[ωB97M-V/SMD//B3LYP-D4] the first intermediate in the aqueous oxidation of the Ge-Si bond of GeH(OH)2-SiH3 (a cluster model of SiGe) by H2O2, 3 further explicit waters, etchant at 1 mol/L, multistep oxidation; at this point: with the bond whole: Ge-Si Wiberg bond order (bond to the leaving group) = 0.43, intrinsic atomic orbital charge on the central Ge = 0.72 e, intrinsic atomic orbital charge on the leaving Si = 0.82 e
[ωB97M-V/SMD//B3LYP-D4] first intermediate of oxidative wet etching of SiGe by H2O2, modelled as aqueous oxidation of the Ge-Si bond of the cluster Ge(SiH3)(OH)F-SiH3, 3 further explicit waters, etchant at 1 mol/L, multistep oxidation; at this point: with the bond whole: Ge-Si Wiberg bond order (bond to the leaving group) = 0.55, intrinsic atomic orbital charge on the central Ge = 0.65 e, intrinsic atomic orbital charge on the leaving Si = 0.76 e
[ωB97M-V/SMD//B3LYP-D4] first transition state for cleavage of the Ge–Si bond in the SiGe cluster model Ge(SiH3)(OH)2-SiH3 by OH⁻ in aqueous solution, no further explicit waters, etchant at 1 mol/L, associative path; at this point: Ge-O forms and H transfer: Ge-Si Wiberg bond order (bond to the leaving group) = 0.93, intrinsic atomic orbital charge on the central Ge = 0.87 e, intrinsic atomic orbital charge on the leaving Si = 0.39 e, Ge-O Wiberg bond order (forming bond) = 0.10
[ωB97M-V/SMD//B3LYP-D4] intermediate in the aqueous cleavage of the Ge-Si bond of Ge(SiH3)3-SiH3 (a cluster model of SiGe) by OH⁻ with N(CH3)4⁺, 3 further explicit waters, etchant at 1 mol/L, its parts already together, direct path with no adduct; at this point: with the bond broken and a new group on the center: Ge-Si Wiberg bond order (bond to the leaving group) = 0.03, intrinsic atomic orbital charge on the central Ge = 0.28 e, intrinsic atomic orbital charge on the leaving Si = -0.28 e, Ge-O Wiberg bond order (new bond) = 0.71